At the rev-vdW-DF2 level, an adatom of Cl on free-standing monolayer 2H-WSe2 (remark: its spin or shape changed in this method; not checked against measurements) shows a ΔHf(q = 0) vs Cl2 gas of 0.27 eV. According to rev-vdW-DF2, F on S's site beside a vacancy of S in the same plane in free-standing monolayer 2H-MoS2 (remark: not checked against measurements) has a formation energy of the neutral defect, referenced to F2 gas and α-S of 2.14 eV.